- ordered Mg0.6Zn0.4Te in I-4m2, +1.5% uniaxial strain along [001]: r²SCAN ΔE vs. the undeformed cell 0.721 meV atom⁻¹, σ_uniaxial (tensile > 0) 0.496 GPa
- rhombohedral aluminum carbide, -3% biaxial strain in the (10-10) plane: GGA-PBEsol ΔE vs. the undeformed cell 24.78 meV atom⁻¹, mean in-plane stress σ_∥ (positive = tensile) -11.83 GPa
- Mg2Hg2Se3Te in P3m1, -1% biaxial strain in the (0001) plane: SevenNet-l3i5+D3(BJ) (machine-learned potential) ΔE vs. the undeformed cell 1.321 meV atom⁻¹, mean in-plane stress σ_∥ (positive = tensile) -0.724 GPa
- BN in F-43m, +3.6% uniaxial strain along [111]: DFT-LDA ΔE vs. the undeformed cell 22.04 meV atom⁻¹, σ_uniaxial (tensile > 0) 32.87 GPa
- inverse perovskite Ti3InN, -1% biaxial strain in the (001) plane: DFT-LDA ΔE vs. the undeformed cell 0.354 meV atom⁻¹, mean in-plane stress σ_∥ (positive = tensile) -0.760 GPa
- InAl2N3 in I-4m2, +1.5% uniaxial strain along [110]: r²SCAN ΔE vs. the undeformed cell 1.344 meV atom⁻¹, σ_uniaxial (tensile > 0) 2.537 GPa
- hafnium(IV) nitride in C2/m, -0.75% biaxial strain in the (001) plane: vdW-DF2 ΔE vs. the undeformed cell 1.884 meV atom⁻¹, mean in-plane stress σ_∥ (positive = tensile) -2.830 GPa
- LaLuY2O6 in Pm, +1% uniaxial strain along [100]: PET-OMAD-S (machine-learned potential) (remark: doubtful: it relaxed to a cell whose proportions differ from the given one's by over 8%) ΔE vs. the undeformed cell 0.316 meV atom⁻¹, σ_uniaxial (tensile > 0) 0.792 GPa
- β-gallium oxide, -2% uniaxial strain along [010]: GGA-PBEsol ΔE vs. the undeformed cell 3.633 meV atom⁻¹, σ_uniaxial (tensile > 0) -5.560 GPa
- half-Heusler TiPtGe in F-43m, -3% biaxial strain in the (110) plane: GGA-PBEsol ΔE vs. the undeformed cell 31.14 meV atom⁻¹, mean in-plane stress σ_∥ (positive = tensile) -9.860 GPa
- CaV2O6 in C2/m, -1.5% biaxial strain in the (001) plane: GGA-PBEsol ΔE vs. the undeformed cell 1.534 meV atom⁻¹, mean in-plane stress σ_∥ (positive = tensile) -1.149 GPa
- CaZrHf2O7 in C2, +2% biaxial strain in the (001) plane: PET-MAD-S 1.6 (machine-learned potential) ΔE vs. the undeformed cell 7.025 meV atom⁻¹, mean in-plane stress σ_∥ (positive = tensile) 3.553 GPa
- ordered Ge0.25Si0.75C in P-4m2, -3% uniaxial strain along [001]: GFN1-xTB (tight binding) ΔE vs. the undeformed cell 7.564 meV atom⁻¹, σ_uniaxial (tensile > 0) -6.875 GPa
- chalcopyrite cadmium germanium arsenide in I-42d, +1.2% shear strain between [001] and [110]: r²SCAN ΔE vs. the undeformed cell 0.481 meV atom⁻¹, shear stress 0.508 GPa
- ordered Hg0.75Zn0.25Se in R3m, -1% biaxial strain in the (11-20) plane: r²SCAN ΔE vs. the undeformed cell 1.376 meV atom⁻¹, mean in-plane stress σ_∥ (positive = tensile) -0.797 GPa
- MgHgSn2As3P in P1, +2.25% biaxial strain in the (001) plane: r²SCAN ΔE vs. the undeformed cell 5.871 meV atom⁻¹, mean in-plane stress σ_∥ (positive = tensile) 1.495 GPa